Calculated properties

Compound	Symmetry	Method	450 nm reflectance [%]	550 nm reflectance [%]	633 nm reflectance [%]	650 nm reflectance [%]
Ca2AgZn	#38	DFT-r2SCAN	66	71	71	72
LaScGe2	#62	DFT-r2SCAN	46	43	41	41
La2MgPt2	#127	DFT-r2SCAN	44	40	57	58
HfMnNi6	#123	DFT-r2SCAN	58	61	59	58
La2NiAg2	#12	DFT-r2SCAN	52	52	56	56
EuAgAs	#194	DFT-r2SCAN	50	43	38	37
Y4O	Pm-3m	DFT-r2SCAN	48	49	50	50
Sc3Rh2Ag	#123	DFT-r2SCAN	30	40	54	56
MoCrCoIr	#47	DFT-r2SCAN	66	66	64	64
SmTiGe	#129	DFT-r2SCAN	46	46	46	45
ZrTiZnIn	#99	DFT-r2SCAN	44	48	50	51
SrTl3	#221	DFT-r2SCAN	77	84	87	88
La2Pd4Ge3As	#99	DFT-r2SCAN	39	46	44	44
Y2IrPd	P4/mmm	DFT-r2SCAN	35	48	57	60
Sr2PdPt4Ge3	#115	DFT-r2SCAN	44	55	54	55
ZrTaIr2	#51	DFT-r2SCAN	51	53	54	53